First-principles data

- CsIrV2O8 (space group P-3): DFT-r2SCAN calculated energy gap Eg in the insulating spin channel 2.34 eV
- RhGaCa2O6 (space group P2_1/c, #14): DFT-r2SCAN calculated energy gap Eg in the insulating spin channel 2.02 eV
- MnKCs2As2 (space group Ibam, #72): r²SCAN+rVV10 calculated energy gap Eg in the insulating spin channel 1.49 eV
- AmMnBa3S6 (space group R-3c, #167): r²SCAN+rVV10 calculated energy gap Eg in the insulating spin channel 2.34 eV
- CsMnTc2O8 (space group C2/m): DFT-r2SCAN calculated energy gap Eg in the insulating spin channel 1.29 eV
- NpAg2NaCl8 (space group P-1, #2): r²SCAN+rVV10 calculated energy gap Eg in the insulating spin channel 2.13 eV
- InBaTeO6 (space group P312, #149): DFT-r2SCAN calculated energy gap Eg in the insulating spin channel 3.82 eV
- PaScTl2Te4 (space group P2/m, #10): r²SCAN+rVV10 calculated energy gap Eg in the insulating spin channel 0.93 eV
- MnEuBaS3 (space group Cmcm, #63): r²SCAN+rVV10 calculated energy gap Eg in the insulating spin channel 2.07 eV
- delafossite CuEuO2: DFT-r2SCAN calculated energy gap Eg in the insulating spin channel 3.39 eV
- PaCe2O6 (space group Immm, #71): DFT-r2SCAN calculated energy gap Eg in the insulating spin channel 3.36 eV
- Hg3RbFr4F12 (space group Im-3m, #229): DFT-r2SCAN calculated energy gap Eg in the insulating spin channel 3.04 eV
- Rh2FeO6 (space group P-31m, #162): r²SCAN+U calculated energy gap Eg in the insulating spin channel 1.26 eV
- EuPd(IO3)4 (space group P1): DFT-r2SCAN calculated energy gap Eg in the insulating spin channel 2.23 eV
- U2AgK3S6 (space group C2/m, #12): r²SCAN+rVV10 calculated energy gap Eg in the insulating spin channel 2.69 eV
- Pu2Tl2Br7 (space group Cmmm, #65): r²SCAN+rVV10 calculated energy gap Eg in the insulating spin channel 3.66 eV